MgS2O6F2 (P-3) was studied in r2SCAN+rVV10, where its mean Bader atomic volume of magnesium equals 4.6 Å^3, its mean Bader atomic volume of sulfur equals 3.5 Å^3, its mean Bader atomic volume of oxygen equals 16.1 Å^3 and its mean Bader atomic volume of fluorine equals 14.8 Å^3.
Sr2Sc2Ge2O (I4/mmm) was studied in r²SCAN, where its shear modulus equals 48.6 GPa, its modulus of elasticity in tension equals 115 GPa, its ν equals 0.19, its ρ equals 4.48 g/cm³, its modulus of hydrostatic compression equals 58.9 GPa and its elastic anisotropy index Aᵁ equals 0.56.
Within r2SCAN+rVV10, C22H26CdCl2N6O12 (P-1) is found to have a 2p-projected electron count per N site in the occupied bands of 3.7, a centroid of the occupied N 2p PDOS (E_VBM = 0) of -3.98 eV, a 1s-projected electron count per H site in the occupied bands of 0.6, a centroid of the occupied H 1s PDOS (E_VBM = 0) of -6.07 eV, a 4d-projected electron count per Cd site in the occupied bands of 10 and a centroid of the occupied Cd 4d PDOS (E_VBM = 0) of -6.16 eV.
Within r²SCAN, Y3RhPd2InSn2 (Amm2) is found to have a 450 nm reflectance of 47 %, a 550 nm reflectance of 47 %, a 633 nm reflectance of 47 % and a 650 nm reflectance of 47 %.